First-principles data

r2SCAN run on TaLaN₂O [Fmmm], +3% uniaxial strain parallel to [100] finished: calculated band gap = 0.87 eV; vs experimental value: unstrained TaLaN2O (perovskite): optical gap = 2.0 eV (powder, 298 K, diffuse reflectance onset)
AM05 run on PtAg3Cu4 [Pmm2] finished: density of states within about 0.2 eV of the Fermi level = 0.246 states/eV per atom